Computed values

VPd₂Ag [#123] by PBEsol (remark: without LO-TO splitting) => ω_max(Γ) 271 cm-1